r²SCAN run on ScRh4CuIn2 in No. 123 finished: shear elastic modulus = 71.2 GPa, Young modulus = 188 GPa, Poisson coefficient = 0.32, density = 10.1 g cm⁻³, bulk modulus under hydrostatic loading = 175 GPa, universal anisotropic index = 0.49
r2SCAN+U run on CuRuO3 in Im-3 finished: mean Bader charge on copper atoms = 1.11 e, mean Bader charge on ruthenium atoms = 1.92 e, mean Bader charge on oxygen atoms = -1.01 e
r2SCAN+rVV10 run on Cs2RhBr2F4 in No. 139 finished: conduction-band effective mass along c = 42 m0
r²SCAN run on CoNiAs in P4/nmm finished: occupation n_4p per As atom = 3.8, normalized first moment of the occupied As 4p projected density of states about EF = -5.27 eV